Computed values

SrPdAl₃ (space group Fmm2, no. 42); r2SCAN+SOC; N(E) within ~0.4 eV of E_F: 0.421 states/eV per atom
Nb₂Ta (space group C2/m, no. 12); DFT-PBEsol; N(E) within ~0.4 eV of E_F: 1.362 states/eV per atom; maximum zone-centre phonon frequency ω_max of the modelled cell: 199.7 cm-1
TiNbB2 (space group Pm); rev-vdW-DF2; N(E) within ~0.4 eV of E_F: 0.409 states/eV per atom
PdSi₂ (space group Fm3̄m, no. 225); DFT-PBEsol; N(E) within ~0.4 eV of E_F: 0.299 states/eV per atom; maximum zone-centre phonon frequency ω_max of the modelled cell: 360.8 cm-1
MgInGa₄S₈ (space group F4̄3m, no. 216), -2% uniaxial strain along [111]; PBEsol+D3(BJ); N(E) within ~0.4 eV of E_F: 0.181 states/eV per atom
ordered Ti₃Te₁.₅Se₀.₅ (space group Amm2, no. 38); rMS-RPBEl; N(E) within ~0.4 eV of E_F: 0.741 states/eV per atom
Ta2P2TeSe (space group C2); DFT-PBEsol (remark: doubtful: it relaxed to a cell whose proportions differ from the given one's by over 8%); N(E) within ~0.4 eV of E_F: 0.448 states/eV per atom; maximum zone-centre phonon frequency ω_max of the modelled cell: 356.2 cm-1; energy relative to the composition-weighted average of TaPSe and TaPTe in their Immm forms: 28.38 meV per atom
Nb10CoRh (space group C2/m), +1.5% biaxial strain in the (100) plane; DFT-r2SCAN; N(E) within ~0.4 eV of E_F: 0.919 states/eV per atom; strain-induced change in total energy: 5.933 meV per atom; direction-averaged in-plane stress σ_ip (positive for tension): 3.793 GPa
Sr2Ca2Ru4SiGe3 (space group I4mm), +1.6% biaxial strain in the (001) plane; DFT-HSE06; N(E) within ~0.4 eV of E_F: 0.251 states/eV per atom; strain-induced change in total energy: 6.651 meV per atom; direction-averaged in-plane stress σ_ip (positive for tension): 2.968 GPa
La₂SnSi₃Sb₂ (space group Fmmm, no. 69); DFT-PBEsol; N(E) within ~0.4 eV of E_F: 0.594 states/eV per atom; isotropic shear modulus μ (Hill approximation): 34.58 GPa; E_Hill: 89.43 GPa; maximum zone-centre phonon frequency ω_max of the modelled cell: 207.6 cm-1; Poisson's ratio from the Hill-averaged bulk and shear moduli: 0.293; v_L (polycrystal): 4.257 km/s
Sc₂AsN (space group P4/mmm, no. 123); revTPSS; N(E) within ~0.4 eV of E_F: 0.095 states/eV per atom
ThCr2Si2-type GdIr₂Si₂, +1% biaxial strain in the (001) plane; HSEsol; N(E) within ~0.4 eV of E_F: 0.245 states/eV per atom; largest single-site spin moment (m_max): 7.136 μB; strain-induced change in total energy: 4.412 meV per atom; direction-averaged in-plane stress σ_ip (positive for tension): 4.296 GPa
LuNi₂Ge₂ (space group Fmmm, no. 69); AM05; N(E) within ~0.4 eV of E_F: 0.642 states/eV per atom
CuBSe2 (space group C2/m); optB88-vdW; N(E) within ~0.4 eV of E_F: 0.226 states/eV per atom
TiMoN (space group P4/nmm); HSEsol; N(E) within ~0.4 eV of E_F: 0.407 states/eV per atom
CaMgRh2C2 (space group Fmmm), on the lattice of CaMgRh2N2; DFT-PBEsol; N(E) within ~0.4 eV of E_F: 0.420 states/eV per atom
Sc₄As₃Te (space group Cmmm, no. 65); DFT-r2SCAN; N(E) within ~0.4 eV of E_F: 0.298 states/eV per atom; maximum zone-centre phonon frequency ω_max of the modelled cell: 279.8 cm-1
WTe3Se8 (space group R-3m), at 4 GPa; SCAN+rVV10; N(E) within ~0.4 eV of E_F: 0.369 states/eV per atom
face-centered cubic Au; v2-sregTM; N(E) within ~0.4 eV of E_F: 0.281 states/eV per atom; intraband plasma frequency ω_p (isotropic average): 8.929 eV; ⟨ρλ⟩ (orientational average): 8.524 10⁻¹⁶ Ω m² [experiment: plasma energy = 9 eV (Drude, interband term separate)]
ZrSc₂Fe₃Pt₆ (space group C2/m, no. 12); DFT (LDA); N(E) within ~0.4 eV of E_F: 0.830 states/eV per atom; degree of spin polarisation around E_F: -77.63 %; largest single-site spin moment (m_max): 2.438 μB
Ga₇AlN₅As₃ (space group P3m1, no. 156), -4.5% biaxial strain in the (0001) plane; DFT-HSE06; N(E) within ~0.4 eV of E_F: 0.061 states/eV per atom; strain-induced change in total energy: 54.98 meV per atom; direction-averaged in-plane stress σ_ip (positive for tension): -14.04 GPa
MgScCu₂ (space group Immm, no. 71); DFT-HSE06; N(E) within ~0.4 eV of E_F: 0.540 states/eV per atom
Ba₂PdCuP₂ (space group Amm2, no. 38); DFT (LDA) (remark: doubtful); N(E) within ~0.4 eV of E_F: 0.346 states/eV per atom
Ca2Bi3 (space group C2/m); DFT-r2SCAN; N(E) within ~0.4 eV of E_F: 0.388 states/eV per atom